Calculated properties

β-Si3N4, B-P pair (B_Si–P_Si), lowest-energy configuration for each charge state; HSE06 (remark: the pair may not be bound; not checked against measurements); ΔE^f (q = -2, EF = Ev, hydrostatic, ΔV/V0 = -1.5%) -125 meV; ΔE^f (q = -2, EF = Ev, hydrostatic, ΔV/V0 = +1.5%) 105 meV; ΔE_form (-2% biaxial strain, (001) plane, q = -2, EF at VBM) -111 meV; ΔE_form (+2% biaxial strain, (001) plane, q = -2, EF at VBM) -55 meV; strain-induced shift in formation energy for the lowest-energy defect orientation, uniaxial stress along [100], -1% strain, q = -2, EF = E_VBM -34 meV; strain-induced shift in formation energy for the lowest-energy defect orientation, uniaxial stress along [100], +1% strain, q = -2, EF = E_VBM -31 meV
In2O3(111) (bixbyite, hydroxylated, 3.4 bridging OH/nm²), band of the bend of OH bonded to two In (one mode per cell) at the reacting site before the step O-H* + HfCl4 → O-HfCl3* + HCl, cell area 1.8 nm²; PBEsol (remark: not checked against measurements); IR intensity per cell with the field normal to the surface 0.1 km/mol
gaseous HfMe2⁻, anion of: dimethylhafnium; ωB97M-V//ωB97X-D3(BJ); spin multiplicity of the lowest electronic state 2
gaseous VO2(OH), name: hydroxodioxovanadium; PBE0-D3(BJ)//ωB97X-D3(BJ) (remark: not checked against measurements; the double hybrid and the other functionals disagree); vertical ionization potential 11.08 eV; adiabatic ionisation energy 10.53 eV; vertical detachment energy of the anion 2.81 eV
Si3N4/GaN structure with polar interfaces, Ga atom (bonded to 3 N at 1.90 to 1.93 Å; 1.9 Å from the defect's centre; 0.8 Å into the GaN from the interface at the Ga face (0001) of GaN) at an N vacancy (charge +1; 1.4 Å into the GaN from the interface at the Ga face (0001) of GaN) in a stack; HSE06 ΔSCF (remark: atoms' shifts narrowly missed their lab check; one small model of the interface); Ga 2p binding energy shift with respect to the same atom without the defect 0.69 eV
an isolated pair of neutral H and B atoms, lowest electronic state found, relative to the separate atoms; scalar-relativistic ωB97M-V (remark: not checked against measurements); V(r = 0.05 Å) 1125.5 eV; V(r = 0.07 Å) 733.1 eV; V(r = 0.1 Å) 452.6 eV; V(r = 0.125 Å) 329.9 eV; V(r = 0.15 Å) 252.6 eV; V(r = 0.2 Å) 162.3 eV
S replacing Ni at the (110) twin boundary in NiSi with the MnP structure, 0.68 nm² per solute atom; PBEsol (remark: not checked against measurements); ΔE_seg for the lowest-energy segregation site, bulk NiSi substitutional reference (negative = attractive) -0.62 eV
reaction IrCp(CO)2* → Ir(cyclo[CCHCHCHCH])(CO)2* + H* on Ir(111); harmonic transition-state theory on r2SCAN+rVV10//rev-vdW-DF2 (remark: the same calculation in rev-vdW-DF2 missed its lab check on barriers); log10 of the forward rate coefficient in s⁻¹ at 200 °C 7.9; log10 of the forward rate coefficient in s⁻¹ at 300 °C 8.9; log10 of the forward rate coefficient in s⁻¹ at 400 °C 9.6; log10 of the reverse reaction rate per site in s⁻¹ at unit coverages and 300 °C 3.5; log10 of the probability of reaction per surface impingement from the gas at 300 °C 0.0
reaction MoO2F2(g) + SiH(CH3)3(g) → Mo(s) + SiF2(g) + 2 CO(g) + 7/2 H2(g) + CH3(g); RPBE//rev-vdW-DF2 (remark: this method missed its lab check, putting depositions too far uphill); ΔE_elec of reaction 6.66 eV; Gibbs free energy of reaction at 200 °C and 1 bar partial pressure of each gas 2.37 eV; Gibbs free energy of reaction at 300 °C and 1 bar partial pressure of each gas 1.64 eV; Gibbs free energy of reaction at 400 °C and 1 bar partial pressure of each gas 0.91 eV
ZrSi2 (Cmcm), H trapped at a vacancy of Zr, H next to 1 Si and 1 Zr; PBEsol on rescaled r2SCAN geometries (remark: not checked against measurements); Eb of interstitial H to the vacancy (no ZPE, Eb > 0 for attraction) 0.43 eV
dimerized Si(100) (2×1) with a single F chemisorbed on every dimer atom, recoil ejection of F from the surface, kick 25° from the outward normal at a random open azimuth to the F atom, which has 1 F-Si bond to the surface and is outermost, 1.18 nm² cell at 0 K, one trajectory after a recoil of 7.344 eV; r2SCAN molecular dynamics; atomic-sphere magnetic moment of the F at t = 7.65 fs 0.00 Bohr magnetons; atomic-sphere magnetic moment of the F at t = 15.52 fs 0.00 Bohr magnetons; atomic-sphere magnetic moment of the F at t = 27.09 fs 0.38 Bohr magnetons; atomic-sphere magnetic moment of the F at t = 44.11 fs 0.55 Bohr magnetons
clean Ru(0001), (2,4-dimethylpentadienyl)(ethylcyclopentadienyl)ruthenium adsorbed on a full inhibitor layer of bis(dimethylamino)dimethylsilane (bound by SiMe2(NMe2)2 → SiC6H17N2* + ½ H2; 1.9 per nm²), less one molecule per cell,, cell footprint 1.57 nm², gas pressure set to 10 Pa; transition-state theory on rev-vdW-DF2//r2SCAN+rVV10 (remark: not checked against measurements; with estimated vibrations); log10 of the equilibrium fractional coverage by the intact molecule at 250 °C, ignoring reactions -5.4